According to r²SCAN, BaNi4Sn12 (space group Im-3, no. 204) has an elastic constant (C11) of 138 GPa, an elastic constant (C12) of 40.3 GPa and an elastic constant (C44) of 16.3 GPa.
According to r²SCAN, Ti3VC4 (space group Cmmm) has a shear modulus of 207 GPa, a Young's modulus of 498 GPa, a Poisson ratio of 0.20, a density of 5.14 g/cm³, a hydrostatic bulk modulus of 278 GPa and a universal anisotropy index of 0.01.